First-principles data

Formula  Case  Theory  Remark  ²H quadrupolar coupling constant (C_Q) [MHz]  Electric field gradient asymmetry parameter
low-density amorphous InGaZnO4 (5.53 g/cm³)  H atom (of a hydroxyl; nearest O at 1.000 and 1.62 Å; its O has Ga at 1.94 Å (which has 4 O), Zn at 1.98 Å (4 O)) at interstitial H (charge -1; as a hydroxyl; nearest metals Ga at 2.3 Å, Zn at 2.4 Å, Zn at 2.7 Å, Ga at 2.8 Å and In at 2.9 Å)  HSE06 on r2SCAN geometries  such values missed their lab check, which had only other elements; a learned potential made the glass; metals trap two of the electrons, and in HSE06 such forms are almost never as stable as charge +1  0.190  0.17